compound	case	method	¹⁴N principal hyperfine coupling constant (smallest in magnitude) [MHz]	principal component of A(¹⁴N) with the second-largest magnitude [MHz]	¹⁴N HFC tensor principal value of greatest magnitude [MHz]	core spin-polarisation contribution to the ¹⁴N Fermi contact term [MHz]
2H-aluminum nitride	N interstitial adjacent to substitutional Y on the Al site, charge +1, spin 1, about C1 symmetry, nucleus: N with 1 N at 1.25 Å, 2 Al at 1.88 to 1.95 Å and 1 Y at 2.39 Å, part of the defect, 1.25 Å from the atom with the most spin	HSE06 hybrid DFT	-11.3	13.9	21.0	-18.3
wurtzite gallium nitride	substitutional Si on the Ga site adjacent to substitutional Ca on the Ga site, charge +1, spin 1/2, about C1 symmetry, nucleus: N with 4 Ga at 1.93 to 1.96 Å, 2.89 Å from the atom with the most spin	HSE06 hybrid DFT	0.65	0.66	11.0	-3.40